First-principles data

We ran r2SCAN+rVV10 on a (010) slab in vacuum with 10 cation layers cleaved from bulk θ-Al2O3 (space group C2/m) (indexed on a 11.8 × 2.9 × 5.6 Å cell, with 3 HF taken up on each face per 64 Å² cell) (remark: not checked against measurements) and found that its average metal–OH bond length of surface μ_2-OH is 1.85 angstrom and its mean Bader charge of surface μ_2-OH is -0.85 e.